Computed values

Formula; System; Functional; Remark; Energy of the segregated solute minus that of the solute on a substitutional site in bulk TiSi₂ [eV]
Mg substituting for Ti at the (113) twin boundary in C54 TiSi2; substituting for Ti 0.5 Å from the boundary plane, one solute atom per 0.72 nm², with a the shortest axis and c the longest; r²SCAN; not checked against measurements; -0.83